First-principles data

tetragonal TlInTe2 (I4/mcm), (110) surface / r2SCAN / surface energy γ 0.16 J/m2
tetragonal LiNi₂Ga₃ intermetallic (P4/mmm, no. 123), (210) face, without spin polarization / r2SCAN (remark: perhaps lowered by a distortion) / surface energy γ 0.99 J/m2
cubic Ru₂TaIn intermetallic (Fm3̄m, no. 225), (100) face / r2SCAN / surface energy γ 2.68 J/m2
Rb2ZnO2 (Ibam), (010) surface / r2SCAN+rVV10 / surface energy γ 0.42 J/m2
tetragonal vanadium manganese phosphide VMnP (P4/nmm, no. 129), (112) face / r2SCAN+rVV10 / surface energy γ 2.12 J/m2
orthorhombic Ti₄CuAu₃ intermetallic (Pmma, no. 51), (100) face / r2SCAN / surface energy γ 1.71 J/m2
rhombohedral cobalt scandium oxide CoSc₃O₆ (R3̄, no. 148), (0001) face, without spin polarization / r2SCAN (remark: may be polar) / surface energy γ 1.79 J/m2
Rh2Si3Te3 (R-3), (10-11) surface / r2SCAN+rVV10 / surface energy γ 1.02 J/m2
tetragonal rhodium iridium silicide RhIr₃Si₂ (P4̄m2, no. 115), (103) face / r2SCAN / surface energy γ 2.34 J/m2
tetragonal lutetium cobalt germanide Lu₅Co₄Ge₁₀ (P4/mbm, no. 127), (001) face, without spin polarization / r2SCAN / surface energy γ 1.53 J/m2
monoclinic calcium neodymium gallium oxide CaNd₂Ga₂O₇ (Cc, no. 9), (001) face / r2SCAN / surface energy γ 1.28 J/m2
tetragonal MgBe₇Si₈P₁₆ (P4̄, no. 81), (111) face / r2SCAN / surface energy γ 1.26 J/m2
tetragonal calcium iridium silicide CaIr₂Si₂ (P4/nmm, no. 129), (101) face / r2SCAN / surface energy γ 1.67 J/m2
SrSn2Bi (P4/mmm), (111) surface / r2SCAN+rVV10 / surface energy γ 0.48 J/m2
monoclinic sodium tantalum nitride Na₃Ta₈N₁₂ (C2/m, no. 12), (001) face / r2SCAN / surface energy γ 0.99 J/m2
Hg2Ta2O7 (Fd-3m), (211) surface / r2SCAN / surface energy γ 1.12 J/m2
orthorhombic Ba₃YBi₃ intermetallic (Cmce, no. 64), (100) face / r2SCAN+rVV10 / surface energy γ 0.43 J/m2
monoclinic SbO₂F (C2/c, no. 15), (100) face, a different cut / r2SCAN (remark: may be polar) / surface energy γ 1.25 J/m2
In2WO4 (C2), (001) surface / r2SCAN+rVV10 (remark: may be polar) / surface energy γ 0.38 J/m2
MnGa14SnAs16 (I-42m), (110) surface / r2SCAN / surface energy γ 0.69 J/m2
monoclinic molybdenum rhenium osmium arsenide MoRe₁₆OsAs₄₂ (Cm, no. 8), (001) face / r2SCAN+rVV10 / surface energy γ 1.24 J/m2
tetragonal Nb₁₀ZnAl₄ intermetallic (P4₂/mnm, no. 136), (201) face / r2SCAN / surface energy γ 2.50 J/m2
MgPtMoO6 (P312), (0001) surface / r2SCAN (remark: may be polar) / surface energy γ 1.37 J/m2
tetragonal platinum antimonide Pt₃Sb (I4/mmm, no. 139), (112) face / r2SCAN / surface energy γ 1.13 J/m2
rhombohedral CoMnScSbO₆ (R3, no. 146), (011̄2) face / r2SCAN (remark: may be polar) / surface energy γ 1.14 J/m2
monoclinic MgSc₈(SH)₆Se₂S₈ (C2, no. 5), (001) face / r2SCAN / surface energy γ 0.36 J/m2
triclinic cadmium beryllium indium sulfide Cd₁₅Be₄InS₂₀ (P1, no. 1), (11̄1) face / r2SCAN / surface energy γ 0.55 J/m2
tetragonal Ag₁₅CuCd₈Ge₈Se₃₂ (P4̄, no. 81), (001) face / r2SCAN / surface energy γ 0.34 J/m2
orthorhombic zirconium arsenide Zr₃As (Cmcm, no. 63), (131) face / r2SCAN / surface energy γ 1.79 J/m2
tetragonal potassium nickel gallium germanide KNiGa₄Ge₂ (P4/mmm, no. 123), (001) face, without spin polarization / r2SCAN / surface energy γ 0.26 J/m2
tetragonal lead nickel sulfide Pb₁₅NiS₃₂ (I4, no. 79), (100) face, without spin polarization / r2SCAN (remark: perhaps lowered by a distortion) / surface energy γ 0.39 J/m2
trigonal magnesium zinc aluminum oxide MgZnAl₂O₅ (P3m1, no. 156), (011̄2) face / r2SCAN (remark: may be polar) / surface energy γ 1.27 J/m2